DFT results

Calculations on a (101) thin film of BaPt₄Al₄ (about 8 Å thick (on the ordered crystal's own axes), with Ga for the outermost Al) with DFT-LDA yield a density of states within about 0.2 eV of the Fermi energy of 0.414 states/eV per atom.
Calculations on MgHfPtPd [F4̄3m] with HSE06 hybrid DFT yield a density of states within about 0.2 eV of the Fermi energy of 0.428 states/eV per atom and an average electron speed at the Fermi level of 7.475 10⁵ m/s.
With DFT (PBEsol), we obtain for a Pt₂SnBi(112̄0) slab [P6̄m2] (8.5 Å film) (remark: doubtful) a density of states within about 0.2 eV of the Fermi energy of 0.529 states/eV per atom.
Calculations on a (10-10) film of Mo2GaC (about 8 Å thick) with vdW-DF3-opt1 yield a density of states within about 0.2 eV of the Fermi energy of 0.828 states/eV per atom.
Calculations on a HfIrIn(101̄0) slab [P6̄2m] (15.5 Å film) with DFT (PBEsol) yield a density of states within about 0.2 eV of the Fermi energy of 0.568 states/eV per atom.
Calculations on a NbW₂AlN₄(112̄0) slab [P3m1] (7.5 Å film) with r2SCAN meta-GGA yield a density of states within about 0.2 eV of the Fermi energy of 0.183 states/eV per atom.
With BEEF-vdW, we obtain for the (10-10) surface of Zr2TiAl3 [P63/mmc] (9.3 Å film) a density of states within about 0.2 eV of the Fermi energy of 1.080 states/eV per atom.
With r2SCAN+D3(BJ)-ATM, we obtain for a Zr₂NbSi₂(101) slab [P4/mbm] (11.4 Å film) a density of states within about 0.2 eV of the Fermi energy of 0.563 states/eV per atom.
Calculations on a (001) thin film of RhSb (about 10 Å thick, with Bi for the outermost Sb) with TM yield a density of states within about 0.2 eV of the Fermi energy of 0.390 states/eV per atom.
With HSE06 hybrid DFT, we obtain for a Co₄PtNi₈(100) slab [C2/m] (7.8 Å film) a density of states within about 0.2 eV of the Fermi energy of 0.201 states/eV per atom, a spin polarization near the Fermi level of 10.98 % and a largest local spin magnetic moment μ_spin of 2.282 Bohr magnetons.
With r2SCAN+SOC, we obtain for a SrCuGaSi₂(100) slab [I4̄m2] (6.4 Å film) a density of states within about 0.2 eV of the Fermi energy of 0.325 states/eV per atom.
With r2SCAN meta-GGA, we obtain for a (100) film of Pt4In (about 9 Å thick ({310} on the underlying cubic axes), with Pd for the outermost Pt) a density of states within about 0.2 eV of the Fermi energy of 0.752 states/eV per atom.
With HSE06 hybrid DFT, we obtain for a Sc₂FeSi₂(010) slab [C2/m] (3.9 Å film) a density of states within about 0.2 eV of the Fermi energy of 0.536 states/eV per atom.
With r2SCAN+SOC, we obtain for the (10-10) surface of Sc3IrRh2Sn3 [P-62m] (6.4 Å film) a density of states within about 0.2 eV of the Fermi energy of 0.708 states/eV per atom.
With HSE06 hybrid DFT, we obtain for Au₂Ag₃ [C2/m] a density of states within about 0.2 eV of the Fermi energy of 0.225 states/eV per atom.
With r2SCAN+SOC, we obtain for a La₃RhPt₂Sn₃(101̄0) slab [P6̄2m] (19.7 Å film) a density of states within about 0.2 eV of the Fermi energy of 0.394 states/eV per atom.
With r2SCAN meta-GGA, we obtain for the (110) surface of V4MnAl [P4/mmm] (8.4 Å film) a density of states within about 0.2 eV of the Fermi energy of 0.997 states/eV per atom.
With N12, we obtain for a (101) thin film of NbRh (about 11 Å thick, with V for the outermost Nb) a density of states within about 0.2 eV of the Fermi energy of 1.090 states/eV per atom, a spin polarization near the Fermi level of -2.22 % and a largest local spin magnetic moment μ_spin of 0.987 Bohr magnetons.
With HSE06 hybrid DFT, we obtain for FePt4 [I4/m] a density of states within about 0.2 eV of the Fermi energy of 0.635 states/eV per atom, a spin polarization near the Fermi level of -51.26 % and a largest local spin magnetic moment μ_spin of 3.735 Bohr magnetons.
With vdW-DF-cx, we obtain for a ZrTaC₂(100) slab [P4/nmm] (4.8 Å film) a density of states within about 0.2 eV of the Fermi energy of 0.443 states/eV per atom.
Calculations on a NbNi₈(100) slab [I4/mmm] (11.2 Å film) with DFT (PBEsol) yield a density of states within about 0.2 eV of the Fermi energy of 1.436 states/eV per atom, a spin polarization near the Fermi level of -49.05 % and a largest local spin magnetic moment μ_spin of 0.613 Bohr magnetons.
With HSEsol, we obtain for a Fe₃Pd₅(110) slab [P4/mmm] (3.8 Å film) a density of states within about 0.2 eV of the Fermi energy of 0.351 states/eV per atom, a spin polarization near the Fermi level of -24.74 % and a largest local spin magnetic moment μ_spin of 3.547 Bohr magnetons.
Calculations on Co₂PdAl₃ [P4/mmm] with HSE12s yield a density of states within about 0.2 eV of the Fermi energy of 0.159 states/eV per atom.
Calculations on a Ba₂VS₄(100) slab [I4/mmm] (11.5 Å film) with DFT (PBEsol) yield a density of states within about 0.2 eV of the Fermi energy of 0.355 states/eV per atom, a spin polarization near the Fermi level of 74.43 % and a largest local spin magnetic moment μ_spin of 1.135 Bohr magnetons.
With DFT (PBEsol), we obtain for a ScPdAg(010) slab [Cmcm] (13.7 Å film) a density of states within about 0.2 eV of the Fermi energy of 0.679 states/eV per atom.
Calculations on a (101) thin film of CrAl₄ (about 12 Å thick ({215} on the underlying tetragonal axes), with In for the outermost Al) with HSE06 hybrid DFT yield a density of states within about 0.2 eV of the Fermi energy of 0.333 states/eV per atom, a spin polarization near the Fermi level of -23.80 % and a largest local spin magnetic moment μ_spin of 3.549 Bohr magnetons.
Calculations on PdAu2In [I-4m2] with OFR2 yield a density of states within about 0.2 eV of the Fermi energy of 0.394 states/eV per atom and an average electron speed at the Fermi level of 8.741 10⁵ m/s.
With rev-vdW-DF2, we obtain for LaPdHg [P6̄2m] a density of states within about 0.2 eV of the Fermi energy of 0.672 states/eV per atom.
With mBEEF, we obtain for ordered W₀.₅Mo₀.₅Al [P4mm] a density of states within about 0.2 eV of the Fermi energy of 0.438 states/eV per atom and an average electron speed at the Fermi level of 4.914 10⁵ m/s.
With optPBE-vdW, we obtain for an IrNi₂Sb₆(101̄1) slab [P3̄1m] (11.3 Å film) a density of states within about 0.2 eV of the Fermi energy of 0.465 states/eV per atom.
Calculations on a (100) thin film of Mn₂Pt₅Zn (about 8 Å thick ({110} on the underlying cubic axes), with V for the outermost Mn) with HSE06 hybrid DFT yield a density of states within about 0.2 eV of the Fermi energy of 0.361 states/eV per atom, a spin polarization near the Fermi level of -14.64 % and a largest local spin magnetic moment μ_spin of 4.325 Bohr magnetons.
With r2SCAN+rVV10, we obtain for a Sc₃C(112̄0) slab [R3̄m] (8.2 Å film) a density of states within about 0.2 eV of the Fermi energy of 1.076 states/eV per atom.